DFT results

optPBE-vdW run on BaAg2Ge2 [I4/mmm], (100) surface, 6.8 Å film (remark: doubtful: it includes the strain energy of another functional's geometry) finished: surface energy γ = 0.84 J/m2
r2SCAN run on MgBe2S3 [Cc, no. 9], (010) surface, 16.4-Å-thick slab finished: surface energy γ = 0.65 J/m2
HSE06 run on Ti3VAl2N2 [P3m1, no. 156], (11-20) surface, 4.4-Å-thick slab (remark: doubtful: it includes the strain energy of another functional's geometry) finished: surface energy γ = 2.25 J/m2
HSE06 run on CsNiBr3 [P6_3/mmc, no. 194], (11-20) surface, 14.8-Å-thick slab finished: surface energy γ = 0.14 J/m2
PBEsol run on Ca3YZr2N6 [C2/m, no. 12], (010) surface, 5.0-Å-thick slab finished: surface energy γ = 2.42 J/m2
PBEsol run on PdNiTe [Pnma, no. 62], (010) surface, 9.4-Å-thick slab finished: surface energy γ = 1.01 J/m2
r2SCAN run on Ti3Nb2Ru5 [P4/mmm, no. 123], (101) surface, 9.0-Å-thick slab finished: surface energy γ = 2.89 J/m2
SevenNet-l3i5 (machine-learned potential) run on BaSr2Cu [R-3m, no. 166], (11-20) surface, 4.3-Å-thick slab finished: surface energy γ = 0.24 J/m2
PBEsol run on L12 Pt3Al, (311) surface, 7.0-Å-thick slab finished: surface energy γ = 2.23 J/m2
r2SCAN+rVV10 run on MnGe [P6/mmm, no. 191], (10-10) surface, 15.9-Å-thick slab (remark: doubtful: it includes the strain energy of another functional's geometry) finished: surface energy γ = 1.55 J/m2
HSE06 run on Rb2HOCl [P2_1/m, no. 11], (010) surface, 6.6-Å-thick slab finished: surface energy γ = 0.23 J/m2
LDA+SOC run on CrIr4 [I4/m, no. 87], (001) surface, 3.8-Å-thick slab (remark: doubtful: it includes the strain energy of another functional's geometry) finished: surface energy γ = 3.52 J/m2
PBEsol run on Fe2CoNi3 [Cmmm, no. 65], (010) surface, 15.7-Å-thick slab finished: surface energy γ = 2.70 J/m2
N12 run on PbCd2ZnSe4 [Cm, no. 8], (010) surface, 4.2-Å-thick slab (remark: doubtful: it includes the strain energy of another functional's geometry) finished: surface energy γ = 0.10 J/m2
PBEsol run on Fe5Sn [P-3m1, no. 164], (10-10) surface, 3.5-Å-thick slab finished: surface energy γ = 2.45 J/m2
HSE06 run on Sr2GeAsSb [P-1, no. 2], (100) surface, 13.5-Å-thick slab (remark: doubtful: it includes the strain energy of another functional's geometry) finished: surface energy γ = 0.47 J/m2
HSE06 run on Cu8Si [I4/mmm, no. 139], (100) surface, 7.5-Å-thick slab (remark: doubtful: it includes the strain energy of another functional's geometry) finished: surface energy γ = 1.46 J/m2
SevenNet-0 (machine-learned potential) run on BaCaPb [P4/nmm, no. 129], (101) surface, 4.4-Å-thick slab finished: surface energy γ = 0.37 J/m2
BEEF-vdW run on Pt6Ge3Si [Amm2, no. 38], (010) surface, 5.2-Å-thick slab (remark: doubtful: it includes the strain energy of another functional's geometry) finished: surface energy γ = 1.10 J/m2
r2SCAN run on TaW4Mo [P-3m1], (10-10) surface, 11.7 Å film finished: surface energy γ = 3.73 J/m2
r2SCAN run on Fr2NiCl6 [Fm-3m, no. 225], (110) surface, 14.5-Å-thick slab finished: surface energy γ = 0.13 J/m2
r2SCAN-L run on Pd2Al [I4/mmm], (110) surface, 14.5 Å film (remark: doubtful: it includes the strain energy of another functional's geometry) finished: surface energy γ = 1.37 J/m2
PBEsol run on Sn2Zr3Se8 [C2/m, no. 12], (110) surface, 13.3-Å-thick slab finished: surface energy γ = 0.39 J/m2
LDA run on CdHg4Se2Te3 [R3m], (11-20) surface, 6.8 Å film finished: surface energy γ = 0.37 J/m2
HISS run on Ag8Cu [R-3, no. 148], (0001) surface, 20.8-Å-thick slab (remark: doubtful: it includes the strain energy of another functional's geometry) finished: surface energy γ = 0.80 J/m2
LDA run on CoAsTe [P2_13, no. 198], (001) surface, 8.9-Å-thick slab (remark: doubtful: it includes the strain energy of another functional's geometry) finished: surface energy γ = 1.04 J/m2
HSEsol run on Nb5Mo4 [I4/mmm, no. 139], (110) surface, 20.4-Å-thick slab (remark: doubtful: it includes the strain energy of another functional's geometry) finished: surface energy γ = 2.89 J/m2
PBEsol run on Mo2SiGe3 [Cm], (010) surface, 9.8 Å film finished: surface energy γ = 2.37 J/m2
PET-OMAD-S (machine-learned potential) run on Ta2V2C3 [C2/m], (001) surface, 14.9 Å film finished: surface energy γ = 2.32 J/m2
r2SCAN+D3(BJ)-ATM+SOC run on V4GeSiN2 [P-6m2], (11-20) surface, 7.3 Å film (remark: doubtful: it includes the strain energy of another functional's geometry) finished: surface energy γ = 2.26 J/m2
r2SCAN run on Mn3Si [Pmmn, no. 59], (001) surface, 4.2-Å-thick slab (remark: doubtful: it includes the strain energy of another functional's geometry) finished: surface energy γ = 2.05 J/m2
r2SCAN run on LaTlSSe [R3m], (11-20) surface, 4.3 Å film finished: surface energy γ = 0.48 J/m2